Computed values

Within rev-vdW-DF2, the surface reaction Al(CH<sub>3</sub>)<sub>2</sub>Cl(ads) → Al(CH<sub>3</sub>)<sub>2</sub>(ads) + Cl(ads) on Al/Ni-terminated NiAl(110) initially covered with CH<sub>2</sub>CHCH<sub>2</sub> at 3.2 per nm² (A = 0.94 nm²) (remark: this method missed its lab check on clean surfaces' barriers; the saddle has no imaginary mode on a rigid slab) is found to have a barrier height from the adsorbed reactant to the transition state of 0.56 eV, a transition-state energy relative to the gas-phase reactant of -0.57 eV and an E<sub>TS</sub>(covered) − E<sub>TS</sub>(clean), both relative to the gas phase of 0.38 eV.
Within r²SCAN+rVV10//rev-vdW-DF2, the reaction Ru(cymene)(tmm)* → Ru(cyclo[C(CH(CH3)2)CHCHC(CH2)CHCH])(tmm)* + H* on Ru(0001) precovered with 10.1 H per nm² (1.59 nm² cell, cymene: p-cymene, tmm: trimethylenemethane) (remark: the same calculation in rev-vdW-DF2 missed its lab check on clean surfaces' barriers; the search may have missed a lower arrangement of the layer) is found to have a barrier height from the adsorbed reactant to the transition state of 0.32 eV.